Simulation summary

formula  space group  case  functional  result
ZrNbSi2As2  P4mm, tetragonal  Ti(Zr) defect, on 1 of 4 sublattice sites  HSE06  density of states within about 0.4 eV of the Fermi energy 0.225 states/eV per atom
HfTi6SiC4  P-6m2, hexagonal  neutral V(C) defect (site 2 of 2), 48-site supercell  SG4  density of states within about 0.4 eV of the Fermi energy 0.509 states/eV per atom
CoAl3  Cmcm, orthorhombic  neutral V(Al) defect (13-fold site), 24-site supercell  PBEsol  density of states within about 0.4 eV of the Fermi energy 0.432 states/eV per atom
Sr9In3O2  P-3m1, trigonal  -  HSE12  density of states within about 0.4 eV of the Fermi energy 0.658 states/eV per atom
InAl2N2As  Cm, monoclinic  -  r2SCAN+SOC  density of states within about 0.4 eV of the Fermi energy 0.048 states/eV per atom
Sr3CoZnO6  R-3c  Ga substituting for Zn, 1 in 4  PBEsol  density of states within about 0.4 eV of the Fermi energy 0.350 states/eV per atom; spin polarisation of the electronic states near the Fermi level -70.12 %; total magnetic moment per cell 3 Bohr magnetons; maximum local spin moment 0.626 Bohr magnetons
Mg5AgSn4  P4/mmm, tetragonal  neutral H(i) defect, 40-site supercell  PBEsol  density of states within about 0.4 eV of the Fermi energy 0.423 states/eV per atom
orthorhombic tungsten hemicarbide  -  Mo(W) defect, on 1 of 16 sublattice sites  r2SCAN+rVV10  density of states within about 0.4 eV of the Fermi energy 0.461 states/eV per atom
iron monosilicide  Pm-3m, cubic  Os(Fe) defect, 12.5% Os doping  vdW-DF2  density of states within about 0.4 eV of the Fermi energy 0.414 states/eV per atom
Fe4SiGe3  R3  -  PBEsol  density of states within about 0.4 eV of the Fermi energy 0.865 states/eV per atom; spin polarisation of the electronic states near the Fermi level -40.48 %; maximum local spin moment 1.087 Bohr magnetons; E_mix (ref. FeSi and FeGe, both P213) 21.43 meV per atom
YFeIn5  Pmmm, orthorhombic  -  PBEsol  density of states within about 0.4 eV of the Fermi energy 0.468 states/eV per atom; maximum local spin moment 1.820 Bohr magnetons
ZrV3Mo2N6  P3m1  -  LDA  density of states within about 0.4 eV of the Fermi energy 0.525 states/eV per atom